{"compound": "ordered GaP0.5As0.5", "space_group": "P3m1", "method": "GFN1-xTB (tight binding)", "minimum optical phonon frequency ω_min at the Γ point (imaginary modes negative) [cm-1]": 36.18}
{"compound": "Ti2N (dititanium nitride)", "space_group": "P-3m1", "method": "LDA", "minimum optical phonon frequency ω_min at the Γ point (imaginary modes negative) [cm-1]": 200.6}
{"compound": "Ca2MoO5", "space_group": "C2", "method": "HSE06", "minimum optical phonon frequency ω_min at the Γ point (imaginary modes negative) [cm-1]": 167.6}
{"compound": "Rb2BiSbO4", "space_group": "C2", "system": "-1.5% uniaxial deformation along [100]", "method": "r²SCAN", "minimum optical phonon frequency ω_min at the Γ point (imaginary modes negative) [cm-1]": 56.48, "average electronic part of the relative permittivity": 3.580, "static refractive index n(0) averaged over directions": 1.892}
{"compound": "La2Rh3Al", "space_group": "R-3m", "method": "PET-OMat-S (machine-learned potential)", "minimum optical phonon frequency ω_min at the Γ point (imaginary modes negative) [cm-1]": 80.47}
{"compound": "AlGa2P2Sb", "space_group": "Cm", "system": "biaxially strained by +1% in the (100) plane", "method": "PBEsol", "minimum optical phonon frequency ω_min at the Γ point (imaginary modes negative) [cm-1]": 70.93}
{"compound": "Ga2SiS", "space_group": "I-42d", "system": "under uniaxial strain of +2% in the [100] direction, other dimensions fixed", "method": "PBEsol", "minimum optical phonon frequency ω_min at the Γ point (imaginary modes negative) [cm-1]": 78.85}
{"compound": "Ta2AgCu5", "space_group": "P4/mmm", "method": "PBEsol", "minimum optical phonon frequency ω_min at the Γ point (imaginary modes negative) [cm-1]": -29.60}